TiWP2 [Imm2], (114) surface by DFT-r2SCAN -> γ_surf 2.34 J m-2
cubic K2LiAlF6(210) surface by DFT-r2SCAN -> γ_surf 0.59 J m-2
Ni6 Pr12 Tl1(100) surface [Im-3, No. 204], NM calculation by DFT-r2SCAN -> γ_surf 0.99 J m-2
CaIr3B2 [P6/mmm], (30-31) surface by DFT-r2SCAN -> γ_surf 2.18 J m-2
F6 Fe1 Tl1(01-15) surface [R-3, No. 148] by r2SCAN+U -> γ_surf 0.52 J m-2
β-YF3(101) surface by DFT-r2SCAN -> γ_surf 0.65 J m-2
Ba1 O3 Sb1(331) surface [Fm-3m, No. 225] by DFT-r2SCAN -> γ_surf 0.48 J m-2
Tl2HgSnS4 [I-42m], (310) surface by DFT-r2SCAN (remark: perhaps lowered by a distortion) -> γ_surf 0.22 J m-2